Simulation summary

cubic (B1) Al0.67Sc0.33N with 4.17% cation-site Zn and 4.17% anion-site O substitution, cell and ions relaxed to zero stress, single Al30Sc16Zn2N46O2 SQS cell by r2SCAN+rVV10 → effective coordination number of N 5.8, mean bond length of N 2.095 Å, effective coordination number of O 4.7, mean bond length of O 2.081 Å
Mg/Hf co-substituted AlN in the layered hexagonal phase, kept flat, with cation-site fractions of 16.7% and 16.7%, respectively, in-plane lattice fixed to that of wurtzite (0001) at -3% biaxial strain, one Al32Mg8Hf8N48 special quasirandom structure by r2SCAN+rVV10 → effective coordination number of N 3.2, mean bond length of N 1.827 Å
layered hexagonal (held flat) GaN with Zn on 4.17% of the cation sites and Sn on 4.17% of the cation sites, stress-free, one quasi-random Ga44Zn2Sn2N48 cell by r2SCAN+rVV10 → effective coordination number of N 3.5, mean bond length of N 1.943 Å
Ca/Zr co-substituted AlN in the layered hexagonal phase, kept flat, with cation-site fractions of 8.33% and 8.33%, respectively, in-plane lattice fixed to that of wurtzite (0001) at +3% biaxial strain, one Al40Ca4Zr4N48 special quasirandom structure by r2SCAN+rVV10 → effective coordination number of N 3.9, mean bond length of N 1.933 Å
zinc-blende-type AlN alloyed with Sr and Hf at cation fractions of 12.5% and 12.5%, respectively, cell and ions relaxed to zero stress, single Al36Sr6Hf6N48 SQS cell by r2SCAN+rVV10 → effective coordination number of N 3.5, mean bond length of N 1.933 Å
Be/Si co-substituted AlN in the layered hexagonal phase, kept flat, with cation-site fractions of 25% and 25%, respectively, cell and ions relaxed to zero stress, single Al24Be12Si12N48 SQS cell by r2SCAN+rVV10 → effective coordination number of N 3.9, mean bond length of N 1.838 Å
zinc blende AlN with Be on 25% of the cation sites and Zr on 25% of the cation sites, stress-free, one quasi-random Al24Be12Zr12N48 cell by r2SCAN+rVV10 → effective coordination number of N 3.8, mean bond length of N 1.906 Å
Ca-Sn co-doped wurtzite GaN with 4.17% Ca and 4.17% Sn on the cation sites, cell and ions relaxed to zero stress, single Ga44Ca2Sn2N48 SQS cell by r2SCAN+rVV10 → effective coordination number of N 3.9, mean bond length of N 1.956 Å